Relaxed structures from a DFT study of N on C's site next to Sn on C's site in C (Fd-3m)

They can include metastable forms, forms that only their symmetry keeps from distorting, and reference structures, such as a clean host or a free molecule. Many lattices were held, and may come from another functional. Learned potentials proposed many of the starting structures, and made any amorphous part.

A supercell with the defect (214 C, 1 N and 1 Sn atoms, charge +1), relaxed in r2SCAN:
216
Lattice="0 0 10.6793 0 -10.6793 0 10.6793 0 0" pbc="T T T"
C 4.197 -6.866 0.234
N 2.031 -4.701 0.252
C 0.438 -10.24 0.444
C 4.008 -10.241 0.441
C 7.575 -10.245 0.444
C 2.224 -8.473 0.444
C 5.828 -8.498 0.441
C 9.341 -8.46 0.445
C 7.571 -6.678 0.441
C 5.804 -4.894 0.444
C 9.336 -4.892 0.442
C 0.404 -3.074 0.44
C 7.57 -3.108 0.444
C 2.222 -1.327 0.442
C 5.79 -1.331 0.445
C 9.337 -1.327 0.443
C 0.43 -6.674 0.454
C 4.004 -3.1 0.454
C 3.114 -9.356 1.334
C 6.696 -9.366 1.331
C 10.21 -9.368 1.338
C 4.952 -7.621 1.306
C 8.454 -7.568 1.335
C 6.686 -5.784 1.334
C 10.22 -5.785 1.335
C 8.454 -4.001 1.335
C 1.273 -3.943 1.315
C 3.115 -2.211 1.335
C 6.698 -2.201 1.338
C 10.214 -2.205 1.334
C 1.331 -0.444 1.335
C 4.898 -0.444 1.334
C 8.455 -0.446 1.335
C 1.27 -7.628 1.362
Sn 3.133 -5.802 1.351
C 4.959 -3.94 1.362
C 2.221 -10.241 2.228
C 5.79 -10.238 2.225
C 9.334 -10.245 2.225
C 0.397 -8.502 2.226
C 4.002 -8.47 2.222
C 7.568 -8.46 2.225
C 5.8 -6.672 2.222
C 9.336 -6.679 2.229
C 0.43 -4.904 2.224
C 7.571 -4.891 2.228
C 2.234 -3.099 2.224
C 5.832 -3.066 2.226
C 9.34 -3.109 2.225
C 0.439 -1.33 2.225
C 4.01 -1.327 2.229
C 7.575 -1.324 2.225
C 2.015 -6.865 2.415
C 4.195 -4.685 2.415
C 1.324 -9.364 3.124
C 4.896 -9.348 3.116
C 8.451 -9.349 3.118
C 6.678 -7.566 3.116
C 10.213 -7.575 3.126
C 8.454 -5.784 3.118
C 6.694 -3.994 3.124
C 10.23 -4 3.116
C 1.33 -2.221 3.116
C 4.905 -2.203 3.126
C 8.457 -2.22 3.118
C 3.114 -0.444 3.118
C 6.679 -0.441 3.118
C 10.229 -0.447 3.118
C 3.086 -7.621 3.171
C 1.271 -5.811 3.179
C 4.952 -5.756 3.172
C 3.141 -3.94 3.179
C 0.438 -10.243 4.011
C 4.005 -10.238 4.01
C 7.564 -10.234 4.006
C 2.221 -8.497 4.047
C 5.784 -8.454 4.004
C 9.335 -8.461 4.011
C 4.002 -6.672 4.02
C 7.568 -6.675 4.01
C 2.224 -4.894 4.023
C 5.828 -4.891 4.047
C 9.341 -4.895 4.01
C 0.445 -3.115 4.005
C 7.573 -3.108 4.011
C 2.225 -1.331 4.01
C 5.791 -1.325 4.011
C 9.344 -1.335 4.007
C 0.397 -6.676 4.052
C 4.007 -3.066 4.052
C 3.111 -9.366 4.916
C 6.674 -9.344 4.895
C 10.23 -9.348 4.898
C 1.324 -7.574 4.914
C 4.896 -7.566 4.898
C 8.451 -7.568 4.899
C 3.114 -5.784 4.906
C 6.696 -5.781 4.916
C 10.21 -5.788 4.918
C 1.332 -4.002 4.901
C 4.904 -3.994 4.914
C 8.457 -4 4.899
C 3.118 -2.201 4.918
C 6.678 -2.22 4.898
C 10.233 -2.224 4.896
C 1.331 -0.448 4.899
C 4.898 -0.441 4.899
C 8.454 -0.444 4.896
C 2.224 -10.245 5.794
C 5.787 -10.234 5.784
C 9.343 -10.236 5.786
C 0.438 -8.461 5.793
C 4.005 -8.46 5.788
C 7.564 -8.456 5.784
C 2.221 -6.678 5.791
C 5.79 -6.675 5.788
C 9.334 -6.675 5.795
C 0.438 -4.894 5.79
C 4.008 -4.891 5.791
C 7.575 -4.894 5.794
C 2.224 -3.108 5.79
C 5.791 -3.108 5.793
C 9.345 -3.113 5.785
C 0.443 -1.336 5.785
C 4.005 -1.324 5.795
C 7.566 -1.333 5.786
C 1.331 -9.348 6.677
C 4.898 -9.349 6.671
C 8.454 -9.346 6.674
C 3.115 -7.568 6.674
C 6.679 -7.568 6.671
C 10.229 -7.568 6.677
C 1.331 -5.785 6.674
C 4.898 -5.784 6.674
C 8.455 -5.785 6.675
C 3.115 -4.001 6.674
C 6.678 -4 6.677
C 10.23 -4.001 6.673
C 1.332 -2.221 6.673
C 4.898 -2.22 6.677
C 8.454 -2.223 6.675
C 3.115 -0.446 6.675
C 6.676 -0.445 6.674
C 10.232 -0.445 6.675
C 0.443 -10.235 7.565
C 4.005 -10.245 7.553
C 7.566 -10.236 7.562
C 2.225 -8.46 7.56
C 5.791 -8.461 7.554
C 9.345 -8.457 7.564
C 0.439 -6.676 7.56
C 4.01 -6.679 7.556
C 7.575 -6.675 7.553
C 2.222 -4.892 7.556
C 5.79 -4.895 7.56
C 9.337 -4.893 7.556
C 0.439 -3.109 7.557
C 4.006 -3.109 7.56
C 7.565 -3.113 7.565
C 2.224 -1.327 7.556
C 5.787 -1.335 7.564
C 9.343 -1.334 7.563
C 3.118 -9.368 8.43
C 4.906 -7.575 8.432
C 8.457 -7.568 8.449
C 3.115 -5.785 8.44
C 6.699 -5.788 8.43
C 10.215 -5.784 8.435
C 1.327 -3.997 8.435
C 3.114 -2.205 8.435
C 4.898 -0.447 8.449
C 6.678 -9.348 8.45
C 10.233 -9.345 8.454
C 1.33 -7.565 8.45
C 4.896 -4 8.45
C 8.453 -4.001 8.451
C 6.675 -2.224 8.454
C 10.231 -2.221 8.451
C 1.332 -0.443 8.451
C 8.454 -0.445 8.453
C 2.224 -10.24 9.337
C 5.791 -10.243 9.337
C 9.345 -10.235 9.342
C 0.445 -8.455 9.344
C 4.007 -8.502 9.296
C 7.573 -8.461 9.337
C 2.234 -6.674 9.329
C 5.832 -6.677 9.296
C 9.34 -6.675 9.338
C 0.404 -4.89 9.303
C 4.004 -4.904 9.329
C 7.57 -4.894 9.337
C 2.22 -3.074 9.303
C 5.785 -3.115 9.344
C 9.337 -3.109 9.338
C 0.439 -1.328 9.338
C 4.006 -1.33 9.338
C 7.565 -1.335 9.342
C 1.332 -9.35 10.232
C 4.904 -9.364 10.223
C 8.457 -9.348 10.23
C 3.142 -7.628 10.17
C 6.695 -7.574 10.223
C 10.23 -7.565 10.229
C 1.274 -5.764 10.173
C 4.959 -5.812 10.17
C 8.454 -5.785 10.23
C 6.681 -4.002 10.232
C 10.215 -3.997 10.226
C 3.095 -3.943 10.173
C 1.327 -2.205 10.226
C 4.896 -2.221 10.229
C 8.453 -2.221 10.231
C 3.115 -0.444 10.23
C 6.679 -0.448 10.23
C 10.23 -0.443 10.231
